First-principles data

crystal; symmetry; experiment; method; bandgap (r2SCAN, SOC included) [eV]
WSiO5; #15; -; r²SCAN with spin–orbit coupling; 2.83
BaSr(O2)2; C2/m; -; r²SCAN with spin–orbit coupling; 3.51
Li4GeO4; #63; -; r²SCAN with spin–orbit coupling; 5.04
AlBiO3; #54; -; r²SCAN with spin–orbit coupling; 2.57
C20H18O; #2; -; r²SCAN with spin–orbit coupling; 2.51
BaSr3P2Br2; Cm; -; r²SCAN with spin–orbit coupling; 1.69
C3H4N6O4; Pna21; -; r²SCAN with spin–orbit coupling; 1.67
ZrO2; #62; ZrO2 (phase not stated): band gap 5.7 eV (approximate); r²SCAN with spin–orbit coupling; 4.41
TaLiO3; #2; TaLiO3 (R3c): band gap 4.6 eV; r²SCAN with spin–orbit coupling; 4.77
NaKCsAs; #164; -; r²SCAN with spin–orbit coupling; 0.67
C10H15Br2N3Zn; P-1; -; r²SCAN with spin–orbit coupling; 2.52
ScMg2SbO6; #146; -; r²SCAN with spin–orbit coupling; 4.64
BeNa6S4; #186; -; r²SCAN with spin–orbit coupling; 2.99
Hg2BiK3O6; #12; -; r²SCAN with spin–orbit coupling; 1.47
SrAsSe3; #14; -; r²SCAN with spin–orbit coupling; 1.80
YLiKF5; #14; -; r²SCAN with spin–orbit coupling; 8.07